First-principles data

Q: What does ωB97M(2)//PBE0-D3(BJ) give for the gas-phase reaction Ca(OiPr)2 → CaH(OiPr) + Me2CO (remark: not checked against measurements)?
A: The ΔH_rxn at 298 K is 211.1 kJ/mol.

Task: estimate the LAK on r²SCAN geometries result for an H atom (of a hydroxyl; nearest O at 0.974 and 2.08 Å; its O has Ga at 1.91 Å (which has 4 O), In at 2.21 Å (6 O)) at interstitial H (charge -1; as a hydroxyl; nearest metals Ga at 2.5 Å, Ga at 2.7 Å, In at 2.7 Å, Zn at 2.7 Å and Ga at 2.8 Å) in amorphous form of InGaZnO4 (remark: such values missed their lab check, which had only other elements; a learned potential made the glass; it may ionize in a larger cell; metals trap two of the electrons, and in HSE06 such forms are almost never as stable as charge +1; includes a lasting rearrangement of the glass).
Answer: C_Q (e²qQ/h) of ²H 0.265 MHz and asymmetry parameter η of the electric field gradient tensor 0.08

Q: What does HSE06 ΔSCF on r²SCAN geometries give for an O atom (neighbours Ga at 1.87 Å (which has 4 O), Ga at 1.90 Å (4 O), Zn at 2.10 Å (4 O), In at 2.38 Å (5 O); 2.35 Å from the defect) at interstitial H (charge -1; as H on metal; nearest metals In at 1.9 Å, In at 1.9 Å, Ga at 2.8 Å, Ga at 2.9 Å and In at 3.2 Å) in a-In–Ga–Zn–O with cation ratio In:Ga:Zn = 4:2:3 (remark: not checked against measurements; a learned potential made the glass; usually not the lowest form at this charge; without the cell's charged background, about 0.2 eV higher per unit of positive charge)?
A: The O 1s core-level shift (CLS) from the mean O binding energy in the pristine film is 0.21 eV.

Q: What does DFT-r2SCAN give for Rh in Fm-3m (in tension along [100], other stresses relaxed) (remark: run without spin, though a magnetic state lies lower at the highest stress)?
A: The minimum eigenvalue of the acoustic tensor at 10% tensile strain is 78.6 GPa.

Q: What does LDA on r²SCAN+rVV10 geometries give for a freestanding (011)-oriented HfO2 thin film 10 cation layers thick, cut from the ferroelectric orthorhombic Pca2_1 phase (polar axis c, bare) (remark: not checked against measurements; it may have no barrier to the lower form; only metastable)?
A: The vacuum level difference between the polar faces (positive minus negative) is -2.63 eV.

Task: estimate the r²SCAN+rVV10 result for tetragonal (P42/nmc) HfO2 with Ti on 6.25% of the cation sites (clamped to the polar phase's (001) plane at 0% biaxial strain, in its own lowest orientation, one quasi-random Hf30Ti2O64 cell) (remark: not checked against measurements; the tetragonal cell is distorted, and is tetragonal only on average).
Answer: smallest pseudocubic lattice constant 4.999 Å, intermediate pseudocubic lattice constant 5.073 Å and largest of the three pseudocubic cell lengths 5.222 Å

Q: What does B2GP-PLYP-D3(BJ)//ωB97X-D3(BJ) give for the gas-phase dissociative ionization e⁻ + WCp(CO) → W(CO) + Cp⁺ + 2 e⁻ (remark: not checked against measurements; a ground state's spin is unsure)?
A: The thermodynamic energy threshold E_thr at 0 K is 12.99 eV.

Q: What does LAK on r²SCAN geometries give for a Ga atom (bonded to 4 O at 1.85 to 1.87 Å) in amorphous Ga2O3 (defect-free, quenched sample 4) (remark: such values missed their lab check; a learned potential made the glass)?
A: The C_Q(⁷¹Ga) is -18.9 MHz.

Q: What does PBEsol ΔSCF on r²SCAN+rVV10 geometries give for a C atom (bonded to 3 H and N; C-N 1.50 Å; one of 4 alike) of intact adsorbed SiH(NMe2)3 on clean AlN(10-10) slab (coverage 1.08 per nm²) (remark: its lab check passed, but had no case like this; at best metastable, as a reacted form is lower)?
A: The C 1s core ionization energy (relative to the vacuum level of the surface with no adsorbate, calibrated using one experimental peak) is 291.29 eV.

Task: estimate the ωB97M-V//ωB97X-D3(BJ) result for dissociative ionization of gaseous RuHCl into RuCl + H⁺ + 2 e⁻ by electron impact (remark: not checked against measurements; unsure, as CCSD(T) disagrees; a ground state's spin is unsure).
Answer: thermodynamic energy threshold E_thr at 0 K 15.70 eV

Q: What does rev-vdW-DF2 on r²SCAN+rVV10 geometries give for one He atom in organosilica glass (SiCOH) with Si:CH3 = 3:1 (model composition Si30C10O55H30) (remark: not checked against measurements; the glass is a bond-switching model)?
A: The dissolution energy at the most favourable site (referenced to the free gas, negative for binding, 5-cell median) is -0.05 eV.

Q: What does r²SCAN-D4//ωB97X-D3(BJ) give for the gas-phase dissociative ionization e⁻ + Ni(CO)2 → Ni(CO) + CO⁺ + 2 e⁻ (remark: not checked against measurements)?
A: The thermodynamic energy threshold E_thr at 0 K is 16.12 eV.

Q: What does r²SCAN+rVV10 give for the reaction [C6H4N3]* + Mo(CO)6 → [C6H4N3]Mo(CO)5* + CO at a full inhibitor layer of benzotriazole (bound by benzotriazole + OH* → C6H4N3* + H2O; 2.1 per nm²) on amorphous SiO2 with 4.1×10¹⁴ OH/cm² (1.45 nm² cell) (remark: not checked against measurements; one patch of a glass that a learned potential made; the slab has a lower form)?
A: The adsorbed-product state energy with respect to the isolated reactants is -0.07 eV and the reaction energy including product desorption, relative to the separated reactants is 0.10 eV.

Q: What does r²SCAN+rVV10 give for the reaction Ru(EtCp)(NC4H4) → C11H12NRu* + H* (by C-H scission; Ru(EtCp)(NC4H4) = (ethylcyclopentadienyl)(pyrrolyl)ruthenium) on clean (110) facet of Mo (1.12 nm² cell) (remark: this method missed its lab check on barriers)?
A: The transition-state level, with the zero of energy at the separated reactants is -3.96 eV.

Task: estimate the DFT-r2SCAN result for an O atom (bonded to 2 In and 1 Zn; 3.89 Å from the defect) at interstitial H (charge +1; as a hydroxyl; nearest metals In at 2.6 Å, Zn at 2.6 Å, In at 2.7 Å, In at 3.1 Å and In at 3.2 Å) in a-InZnO (In:Zn = 2:1) (remark: not checked against measurements; a learned potential made the glass; includes a lasting rearrangement of the glass; without the cell's charged background, about 0.2 eV higher per unit of positive charge; with the core hole its sign may differ).
Answer: O 1s BE shift (initial state only) vs. mean O BE of the defect-free film 0.25 eV and O 1s binding energy shift in the initial-state approximation, relative to the same atom without the defect 0.10 eV

Task: estimate the transition-state theory on rev-vdW-DF2//r²SCAN+rVV10 result for the reaction [C6H6N]* + HfCl4 → Cl* + [C6H6N]HfCl3 at a full inhibitor layer of aniline (bound by aniline → C6H6N* + ½ H2; 4.5 per nm²) on bare TiN(100) (1.78 nm² cell, gas at 10 Pa) (remark: not checked against measurements; from a constrained structure, not a true saddle; the constraint may raise the top; with estimated vibrations).
Answer: decadic logarithm of the rate coefficient in s⁻¹ for reaction out of the adsorbed state at 250 °C -4.1

Task: estimate the r²SCAN+rVV10 result for a top Al atom (originally bonded to 5 F) carrying 2 CH3 (the surface has 2 F fewer) on amorphous AlF3 (1.39 nm² cell) (remark: a state may be metastable; one site of one small amorphous model).
Answer: Bader atomic charge of Al 2.53 e, net Bader charge of all ligands -1.48 e, outward displacement of the Al atom 0.37 Å, d_min(Al–surface) 1.83 Å and number of bonds still linking the Al atom to the surface 3

Task: estimate the PBEsol on r²SCAN+rVV10 geometries result for an unsupported 6-cation-layer HfO2 (-111) slab cleaved from the monoclinic P21/c phase (bare, doped with 1 Si for Hf per 44 Å² cell, dopants in the outermost cation layer) (remark: the same calculation in r2SCAN+rVV10 missed its lab check).
Answer: silicon segregation energy ΔE_seg (zero at the film center, negative = more stable) -0.885 eV per Si

Task: estimate the harmonic transition-state theory on r²SCAN+rVV10//rev-vdW-DF2 result for the surface reaction CNH_ads → NH_ads + C_ads at the Si-terminated (10-12) surface of TaSi2 (remark: the same calculation in rev-vdW-DF2 missed its lab check on barriers; the surface itself rearranges; the barrier may be far too high, as the path may not begin at the reactant's lowest pose).
Answer: log10 of the reverse reaction rate per site in s⁻¹ at unit coverages and 300 °C -2.2

Q: What does HSE06-D3(BJ)//r²SCAN+rVV10 give for the reaction O-H* + Ru(EtCp)2 → O-Ru(EtCp)* + EtCpH (Ru(EtCp)2 = bis(ethylcyclopentadienyl)ruthenium) on wurtzite CoO(0001) with 5.7 bridging OH per nm² (a model of cobalt's native oxide) (1.40 nm² cell) (remark: not checked against measurements)?
A: The adsorbed-product state energy with respect to the isolated reactants is 0.56 eV, the reaction energy including product desorption, relative to the separated reactants is 1.53 eV and the energy required to desorb the gaseous product is 0.97 eV.

Task: estimate the DFT-HSE06 result for Sb_Ge in free-standing puckered monolayer GeSe (remark: not checked against measurements).
Answer: formation energy when neutral (from solid Sb and diamond-structure Ge) 0.98 eV

Task: estimate the r²SCAN-D4//PBE0-D3(BJ) result for the gas-phase reaction SiMeCl3 + NH3 → SiCl3(NH2) + CH4.
Answer: ΔH_rxn at 298 K -55.4 kJ/mol

Task: estimate the r²SCAN ΔSCF on r²SCAN+rVV10 geometries result for a surface Ti atom (bonded to 8 Si, and to I of the adsorbate; level with the adsorbate-free surface's top heavy atom; one of 2 alike) beside intact adsorbed SiH2I2 on clean C54-TiSi2(001) (coverage 0.64 per nm²) (remark: its lab check passed, but had no case like this; the thin slab distorts; the surface is metastable, as it has a lower form; at best metastable, as a reacted form is lower).
Answer: Ti 2p3/2 relative binding energy (substrate line set to zero) 0.48 eV, initial-state term of ΔE_B(Ti 2p3/2) relative to the substrate line 0.84 eV and core-hole screening contribution to the Ti 2p3/2 BE shift relative to the substrate signal -0.36 eV

Task: estimate the DFT-PBEsol result for S substituting for Si at the coincidence interface of tetragonal MoSi2(110) with Ru(0001) (one solute atom per 1.24 nm², matched at 7:19 surface cells, rotated by 4.2°, Ru strained by 1.6% and 1.3%) (remark: the same calculation in r2SCAN missed its lab check; an idealized interface, with no sites tried inside the Ru; the conductor would break within itself first).
Answer: change in ideal work of separation per segregant atom, Rice-Wang thermodynamic model, segregant on the MoSi2 fracture surface (negative if embrittling) -0.86 eV

Q: What does LAK on r²SCAN geometries give for an In atom (bonded to 6 O at 2.09 to 2.29 Å) in a-In–Ga–Zn–O with cation ratio In:Ga:Zn = 3:1:2 (defect-free, quenched sample 1) (remark: such values missed their lab check, which had only other elements; a learned potential made the glass)?
A: The ¹¹⁵In quadrupole coupling C_Q (eQV_zz/h) is -149 MHz.

Q: What does DFT-HSE06 give for ytterbium-doped wurtzite GaN (25% of cation sites) (stress-free, one quasi-random Ga36Yb12N48 cell) (remark: this method missed its lab check; 4f levels left out)?
A: The calculated bandgap energy (counting any defect levels) is 3.1 eV.

Task: estimate the rev-vdW-DF2//r²SCAN+rVV10 result for the reaction Hf(OtBu)4 → C16H35HfO4* + H* (by C-H scission; Hf(OtBu)4 = tetrakis(tert-butoxo)hafnium) at a full inhibitor layer of ethanol (bound by EtOH → C2H5O* + ½ H2; 5.7 per nm²), less one molecule per cell, on clean (0001) facet of Ru (1.57 nm² cell) (remark: not checked against measurements; the inhibitors move aside, over an unknown barrier).
Answer: adsorbed-product state energy with respect to the isolated reactants -0.02 eV

Task: estimate the RPBE + defect scattering theory result for off-center H_Mo in cubic Mo3Al in #223 (remark: not checked against measurements).
Answer: Δρ_0/c in the dilute limit 46.1 μΩ cm per at.%

Task: estimate the HSE06-D3(BJ)//r²SCAN+rVV10 result for the reaction Si2H5* + H* → SiH2* + SiH4(g) (elimination from an adsorbed fragment; the group's SiH3 leaves with the other site's H) at neighbouring atoms of two dimers in one row (Ge-Si2H5 and Ge-H) on H/Si(001)-(2×1), H-covered everywhere but the reaction site (2.36 nm² cell) (remark: not checked against measurements).
Answer: activation energy 2.32 eV and E_a,rev (from adsorbed products) 1.50 eV

Task: estimate the RPBE result for fluorite-type CoSi2 in Fm-3m.
Answer: relaxed volume difference with respect to the rev-vdW-DF2 value 2.3 %

Task: estimate the r²SCAN ΔSCF on r²SCAN+rVV10 geometries result for a Ru atom (in C10H8Ru; bonded to 10 C, and to 2 Ir of the surface) of reacted RuCp2 (split into C10H8Ru (on Ir) and 2 × H (on Ir)) on bare Ir(111) (coverage 0.98 per nm²) (remark: not checked against measurements; other products may be lower; less sure for a transition metal in a compound).
Answer: core-level Ru 3d5/2 binding-energy shift (relative to Ru bonded to 10 C in gaseous RuCp2, after adding the adsorbate-free surface's work function) 0.48 eV, initial-state part of the Ru 3d5/2 shift (relative to Ru bonded to 10 C in gaseous RuCp2, after adding the adsorbate-free surface's work function) 3.20 eV and final-state (screening) part of the Ru 3d5/2 shift (relative to Ru bonded to 10 C in gaseous RuCp2, after adding the adsorbate-free surface's work function) -2.72 eV

Q: What does HSE06 on r²SCAN geometries give for a Zn atom (neighbours O at 1.88, 1.96 and 1.98 Å; nearest metal Zn at 2.74 Å; 2.07 Å from the defect) at an O vacancy (charge +1; the missing O was bonded to 1 Ga and 2 Zn; nearest metals Ga at 1.8 Å, Zn at 2.1 Å, Zn at 2.3 Å, Zn at 3.2 Å and Ga at 3.4 Å) in amorphous Ga-Zn oxide (Ga:Zn = 1:2) (remark: a learned potential made the glass; it may ionize in a larger cell; this form is never the stable one in HSE06)?
A: The s-projected atomic spin population (PAW sphere) is 0.022 electrons, the atomic p spin population (PAW sphere) is 0.021 electrons and the on-site d spin population (PAW sphere) is 0.007 electrons.